When Pb2Mg2SeSTe2 in Pm is calculated with DFT (r2SCAN), the hole mass (harmonic mean over directions) is 0.342 m_e.

When Ag1 Ga2 Zn5 in I4/mmm, #139 is calculated with DFT (r2SCAN), the volume is 15.4 Å³ per atom.

When ordered GaAs0.2Sb0.8 in I-4m2, #119 is calculated with DFT (PBEsol) (remark: without LO-TO splitting), the top optical phonon is 238 cm⁻¹.

We ran vdW-DF3-opt2 on α-CO and found that its lowest optical phonon at the zone centre (negative if imaginary) is 36.76 cm⁻¹.